tungsten oxytetrachloride in I4, no. 79 | HSEsol | calculated minimum direct band gap 2.949 eV
germanium disulfide in I-42d, no. 122 | hybrid DFT (HSE06) (remark: doubtful: the k-points may have missed a band edge, or a crossing of bands) | calculated band gap 3.85 eV; vs measured: GeS2 (phase not stated): band gap 3.4 eV
Sc2CuGa in P4/mmm | rev-vdW-DF2 | ΔH<sub>f</sub> -0.47 eV atom⁻¹
HgSnSeTe in P6<sub>3</sub>mc, no. 186 | vdW-DF | average electron effective mass 0.46 m_e